First-principles data

1. cubic Ir3MnN in #221: PW91 (remark: not the ground state) D(E) averaged from about 0.2 eV below to about 0.2 eV above EF 0.855 states/eV per atom, spin polarization near EF -5.27 %, maximum local spin moment 3.913 μB
2. trigonal PbGe5C2 in #156, pressurized to 16 GPa: rVV10 (remark: doubtful: the k-mesh, or the interpolation on it, may be too coarse) D(E) averaged from about 0.2 eV below to about 0.2 eV above EF 0.255 states/eV per atom